First-principles data

1. Ru2Si (Pnma), Si–vacancy pair on the Ru sublattice: r2SCAN + transition-state theory with r2SCAN vibrations (remark: this method missed its lab check on diffusion in compounds; a lower path may exist) base-10 logarithm of the c-axis defect diffusivity in cm²/s at 300 °C -15.2
2. V_Os on OsAl(100) (CsCl prototype, Al termination), bulk-terminated, minimum-surface-energy termination: PBEsol + transition-state theory with r2SCAN vibrations (remark: the same calculation in r2SCAN missed its lab check on pure metals' adatoms) log10 D_defect (cm²/s) at 300 °C -24.7, log10 [δ_sD_s (cm³/s)], 100 °C, stoichiometric compound -56.8, log10 [δ_sD_s (cm³/s)], 300 °C, stoichiometric compound -39.7, log10 [δ_sD_s (cm³/s)], 400 °C, stoichiometric compound -34.9
3. surface vacancy V_Au on Al/Au-terminated AuAl(10-1) (P21/m structure), cut: ideal, termination: lowest energy, cell angle β: 92°: PBEsol + transition-state theory with r2SCAN vibrations (remark: the same calculation in r2SCAN missed its lab check on pure metals' adatoms; a lower path may exist; this ideal face wouldn't be stable in equilibrium) log10 of the single-defect diffusivity in the [010] direction in cm² s⁻¹ at 300 °C -6.1, log₁₀ δD (surface mass transport, cm³/s, 100 °C, along [010], stoichiometric) -24.9, log₁₀ δD (surface mass transport, cm³/s, 300 °C, along [010], stoichiometric) -19.9, log₁₀ δD (surface mass transport, cm³/s, 400 °C, along [010], stoichiometric) -18.5
4. Y vacancy on Al-terminated D019 Al3Y(10-11), bulk-terminated, minimum-surface-energy termination: RPBE + transition-state theory with r2SCAN vibrations (remark: the same calculation in r2SCAN missed its lab check on pure metals' adatoms; its lowest form is Al vacancy plus Al on Y's site; a lower path may exist; may not be converged with the cell's size; this ideal face wouldn't be stable in equilibrium; an unusually large prefactor, for which the harmonic approximation is untested) log10 of the single-defect diffusivity in the [010] direction in cm² s⁻¹ at 300 °C -23.4, log₁₀ δD (surface mass transport, cm³/s, 100 °C, along [010], stoichiometric) -49.6, log₁₀ δD (surface mass transport, cm³/s, 300 °C, along [010], stoichiometric) -34.5, log₁₀ δD (surface mass transport, cm³/s, 400 °C, along [010], stoichiometric) -30.3
5. Si vacancy on the Si-terminated (112) surface of ThSi2-type LaSi2, bulk-terminated, minimum-surface-energy termination: r2SCAN + transition-state theory with r2SCAN vibrations (remark: this method missed its lab check on pure metals' adatoms; this ideal face wouldn't be stable in equilibrium) base-10 logarithm of the defect diffusion coefficient (cm²/s) across [-110] at 300 °C -12.5, log10 [δ_sD_s (cm³/s)] across [-110], 100 °C, stoichiometric compound -39.5, log10 [δ_sD_s (cm³/s)] across [-110], 300 °C, stoichiometric compound -28.9, log10 [δ_sD_s (cm³/s)] across [-110], 400 °C, stoichiometric compound -25.9
6. Si surface vacancy on CrB-structured ZrSi(001) with mixed Si–Zr termination, ideal, unreconstructed surface: r2SCAN + transition-state theory with r2SCAN vibrations (remark: this method missed its lab check on pure metals' adatoms; may depend on the cell's size; uses lower magnetic states in which it wasn't relaxed; this ideal face wouldn't be stable in equilibrium) log10 of the single-defect diffusivity in the [100] direction in cm² s⁻¹ at 300 °C -11.9, log₁₀ δD (surface mass transport, cm³/s, 100 °C, along [100], stoichiometric) -48.0, log₁₀ δD (surface mass transport, cm³/s, 300 °C, along [100], stoichiometric) -34.5, log₁₀ δD (surface mass transport, cm³/s, 400 °C, along [100], stoichiometric) -30.7
7. V_Mo on the bcc Mo(110) surface, ideal, unreconstructed surface: r2SCAN + transition-state theory with r2SCAN vibrations (remark: this method missed its lab check on pure metals' adatoms) base-10 logarithm of the defect diffusion coefficient (cm²/s) across [001] at 300 °C -13.2, log10 of the thickness–diffusivity product δD_s for surface diffusion perpendicular to [001] in cm³ s⁻¹ at 100 °C -47.4, log10 of the thickness–diffusivity product δD_s for surface diffusion perpendicular to [001] in cm³ s⁻¹ at 300 °C -33.7, log10 of the thickness–diffusivity product δD_s for surface diffusion perpendicular to [001] in cm³ s⁻¹ at 400 °C -29.9
8. Rh2Si (Pnma), vacancy on the Si sublattice: RPBE + transition-state theory with r2SCAN vibrations (remark: the same calculation in r2SCAN missed its lab check on diffusion in compounds; a lower path may exist) log10 Dd ∥ b (defect diffusivity in cm²/s, T = 300 °C) -24.5
9. Ni2Si (Pnma), Si vacancy: RPBE + transition-state theory with r2SCAN vibrations (remark: the same calculation in r2SCAN missed its lab check on diffusion in compounds; a lower path may exist) base-10 logarithm of the a-axis defect diffusivity in cm²/s at 300 °C -17.6
10. Si adatom on the CuAl2-type Ta2Si(110) surface with mixed Si/Ta termination, bulk-terminated, minimum-surface-energy termination: RPBE + transition-state theory with r2SCAN vibrations (remark: the same calculation in r2SCAN missed its lab check on pure metals' adatoms; this ideal face wouldn't be stable in equilibrium) base-10 logarithm of the defect diffusion coefficient (cm²/s) across [001] at 300 °C -10.3
11. AlHf (Cmcm), Hf–vacancy pair on the Al sublattice: PBEsol + transition-state theory with r2SCAN vibrations (remark: the same calculation in r2SCAN missed its lab check on diffusion in compounds) base-10 logarithm of the c-axis defect diffusivity in cm²/s at 300 °C -11.0
12. platinum adatom on the silicon-terminated (110) face of Pt2Si in the I4/mmm structure, bulk-terminated, minimum-surface-energy termination: PBEsol + transition-state theory with r2SCAN vibrations (remark: the same calculation in r2SCAN missed its lab check on pure metals' adatoms; the barrier is too low for transition-state theory) log10 of the single-defect diffusivity in the [-110] direction in cm² s⁻¹ at 300 °C -4.3, log₁₀ δD (surface mass transport, cm³/s, 100 °C, along [-110], stoichiometric) -22.4, log₁₀ δD (surface mass transport, cm³/s, 300 °C, along [-110], stoichiometric) -18.3, log₁₀ δD (surface mass transport, cm³/s, 400 °C, along [-110], stoichiometric) -17.2
13. lutetium monosilicide (Cmcm), interstitial Lu: r2SCAN + transition-state theory with r2SCAN vibrations (remark: this method missed its lab check on diffusion in compounds; its lowest form is Lu on Si's site plus Si interstitial) base-10 logarithm of the c-axis defect diffusivity in cm²/s at 300 °C -13.7
14. single aluminum adatom on the aluminum-terminated (111) face of CsCl-structured RhAl, bulk-terminated, minimum-surface-energy termination: RPBE + transition-state theory with r2SCAN vibrations (remark: the same calculation in r2SCAN missed its lab check on pure metals' adatoms; this ideal face wouldn't be stable in equilibrium) log10 D_defect (cm²/s) at 300 °C -9.0
15. ZrAl (Cmcm), Zr vacancy: r2SCAN + transition-state theory with r2SCAN vibrations (remark: this method missed its lab check on diffusion in compounds; its lowest form is Al vacancy plus Al on Zr's site; uses lower magnetic states in which it wasn't relaxed) base-10 logarithm of the c-axis defect diffusivity in cm²/s at 300 °C -17.1
16. cobalt monosilicide (P213), Co–vacancy pair on the Si sublattice: r2SCAN + transition-state theory with r2SCAN vibrations (remark: this method missed its lab check on diffusion in compounds; uses lower magnetic states in which it wasn't relaxed) log10(D_defect / cm² s⁻¹) at 300 °C -12.5
17. Si_ad on Hf/Si-terminated C49-HfSi2(001), ideal, unreconstructed surface: r2SCAN + transition-state theory with r2SCAN vibrations (remark: this method missed its lab check on pure metals' adatoms; a lower path may exist; uses lower magnetic states in which it wasn't relaxed; this ideal face wouldn't be stable in equilibrium) base-10 logarithm of the defect diffusion coefficient (cm²/s) across [100] at 300 °C -15.9
18. Cu adatom on Al-terminated θ-CuAl2(001), bulk-terminated, minimum-surface-energy termination: r2SCAN + transition-state theory with r2SCAN vibrations (remark: this method missed its lab check on pure metals' adatoms) log10 D_defect (cm²/s) at 300 °C -7.3, log10 [δ_sD_s (cm³/s)], 100 °C, stoichiometric compound -25.8, log10 [δ_sD_s (cm³/s)], 300 °C, stoichiometric compound -20.3, log10 [δ_sD_s (cm³/s)], 400 °C, stoichiometric compound -18.8
19. the Al adatom on Al-terminated L10 TiAl(001), ideal cut, lowest-energy termination: PBEsol + transition-state theory with r2SCAN vibrations (remark: the same calculation in r2SCAN missed its lab check on pure metals' adatoms) log10 D_defect (cm²/s) at 300 °C -9.6, log10 [δ_sD_s (cm³/s)], 100 °C, stoichiometric compound -29.8, log10 [δ_sD_s (cm³/s)], 300 °C, stoichiometric compound -22.7, log10 [δ_sD_s (cm³/s)], 400 °C, stoichiometric compound -20.7
20. Al_ad on Al-terminated I4/mmm Al4Ca(112), bulk-terminated, minimum-surface-energy termination: RPBE + transition-state theory with r2SCAN vibrations (remark: the same calculation in r2SCAN missed its lab check on pure metals' adatoms) log10 of the single-defect diffusivity in the [-110] direction in cm² s⁻¹ at 300 °C -6.9, log₁₀ δD (surface mass transport, cm³/s, 100 °C, along [-110], stoichiometric) -24.1, log₁₀ δD (surface mass transport, cm³/s, 300 °C, along [-110], stoichiometric) -19.0, log₁₀ δD (surface mass transport, cm³/s, 400 °C, along [-110], stoichiometric) -17.6
21. vanadium disilicide (P6222), vacancy on the vanadium sublattice: PBEsol + transition-state theory with r2SCAN vibrations (remark: the same calculation in r2SCAN missed its lab check on diffusion in compounds; a lower path may exist) log10 D_defect (cm²/s) at 300 °C, in-plane (⊥ c) -42.9
22. the Al adatom on Al/Ni-terminated D513 Ni2Al3(11-20), ideal cut: RPBE + transition-state theory with r2SCAN vibrations (remark: the same calculation in r2SCAN missed its lab check on pure metals' adatoms; its lowest form is Al on Ni's site plus Ni adatom; this ideal face wouldn't be stable in equilibrium) log10 of the single-defect diffusivity in the [001] direction in cm² s⁻¹ at 300 °C -6.1
23. LuAl2 (Fd-3m), interstitial Lu: r2SCAN + transition-state theory with r2SCAN vibrations (remark: this method missed its lab check on diffusion in compounds; its lowest form is Lu on Al's site plus Al interstitial; a lower path may exist) log10(D_defect / cm² s⁻¹) at 300 °C -16.4
24. Ta adatom on the Al-terminated D0_22-Al3Ta(101) surface, bulk-terminated, minimum-surface-energy termination: r2SCAN + transition-state theory with r2SCAN vibrations (remark: this method missed its lab check on pure metals' adatoms; its lowest form is Ta on Al's site plus Al adatom; a lower path may exist; this ideal face wouldn't be stable in equilibrium) base-10 logarithm of the defect diffusion coefficient (cm²/s) across [010] at 300 °C -23.6, log10 [δ_sD_s (cm³/s)] across [010], 100 °C, stoichiometric compound -45.6, log10 [δ_sD_s (cm³/s)] across [010], 300 °C, stoichiometric compound -33.3, log10 [δ_sD_s (cm³/s)] across [010], 400 °C, stoichiometric compound -29.9
25. vacancy on the hcp Ru(10-11) surface, bulk-terminated, minimum-surface-energy termination: RPBE + transition-state theory with r2SCAN vibrations (remark: the same calculation in r2SCAN missed its lab check on pure metals' adatoms) log10 of the single-defect diffusivity in the [010] direction in cm² s⁻¹ at 300 °C -10.8, log₁₀ δD (surface mass transport, cm³/s, 100 °C, along [010]) -38.1, log₁₀ δD (surface mass transport, cm³/s, 300 °C, along [010]) -28.0, log₁₀ δD (surface mass transport, cm³/s, 400 °C, along [010]) -25.2
26. rhodium silicide (Pnma), Rh–vacancy pair on the Si sublattice: RPBE + transition-state theory with r2SCAN vibrations (remark: the same calculation in r2SCAN missed its lab check on diffusion in compounds; a lower path may exist) base-10 logarithm of the a-axis defect diffusivity in cm²/s at 300 °C -14.7
27. NiAl3 (Pnma), Ni–vacancy pair on the Al sublattice: RPBE + transition-state theory with r2SCAN vibrations (remark: the same calculation in r2SCAN missed its lab check on diffusion in compounds; its lowest form is Ni vacancy plus 2 × Ni on Al's site; a lower path may exist) base-10 logarithm of the a-axis defect diffusivity in cm²/s at 300 °C -10.2
28. WAl5 (P6322), interstitial W: PBEsol + transition-state theory with r2SCAN vibrations (remark: the same calculation in r2SCAN missed its lab check on diffusion in compounds; its lowest form is W on Al's site plus Al interstitial; a lower path may exist; may depend on the cell's size) base-10 logarithm of the c-axis defect diffusivity in cm²/s at 300 °C -11.4
29. the Si adatom on Si-terminated C49 ZrSi2(021), ideal cut: r2SCAN + transition-state theory with r2SCAN vibrations (remark: this method missed its lab check on pure metals' adatoms; a lower path may exist; another, rearranged cut of this plane is lower; this ideal face wouldn't be stable in equilibrium) base-10 logarithm of the defect diffusion coefficient (cm²/s) across [100] at 300 °C -13.5
30. the Mo adatom on Al/Mo-terminated A15 Mo3Al(100), ideal cut, lowest-energy termination: r2SCAN + transition-state theory with r2SCAN vibrations (remark: this method missed its lab check on pure metals' adatoms; a lower path may exist; may include the magnetism of the slab's underside; uses lower magnetic states in which it wasn't relaxed; this ideal face wouldn't be stable in equilibrium) defect diffusion coefficient at 300 °C along the faster of two perpendicular surface axes (log10 of the value in cm²/s) -21.6, log10 of the surface mass-transport diffusivity δD (cm³/s) at 100 °C along the faster of two perpendicular surface axes of the stoichiometric crystal -48.6, log10 of the surface mass-transport diffusivity δD (cm³/s) at 300 °C along the faster of two perpendicular surface axes of the stoichiometric crystal -35.2, log10 of the surface mass-transport diffusivity δD (cm³/s) at 400 °C along the faster of two perpendicular surface axes of the stoichiometric crystal -31.5
31. TiAl2 (Cmmm), Al–vacancy pair on the Ti sublattice, a < b setting: RPBE + transition-state theory with r2SCAN vibrations (remark: the same calculation in r2SCAN missed its lab check on diffusion in compounds; may not be converged with the cell's size; uses lower magnetic states in which it wasn't relaxed) log10 Dd ∥ b (defect diffusivity in cm²/s, T = 300 °C) -21.8
32. Al adatom on Li-terminated L12 Al3Li(100), lowest-energy displacement pattern found for the top atoms in the termination's own unit cell: RPBE + transition-state theory with r2SCAN vibrations (remark: the same calculation in r2SCAN missed its lab check on pure metals' adatoms; its lowest form is Al on Li's site plus Li adatom; may not be converged with the cell's size; this form of the face wouldn't be stable in equilibrium) log10 D_defect (cm²/s) at 300 °C -3.0, log10 [δ_sD_s (cm³/s)], 100 °C, stoichiometric compound -14.6, log10 [δ_sD_s (cm³/s)], 300 °C, stoichiometric compound -12.3, log10 [δ_sD_s (cm³/s)], 400 °C, stoichiometric compound -11.7